crystal  symmetry  case  theory  mean density of states in a window of roughly ±0.2 eV centred on EF [states/eV per atom]  avg. Fermi velocity vF [10⁵ m/s]
CoNiGeSi  Pmmm  at 12 GPa  WC  0.537  4.800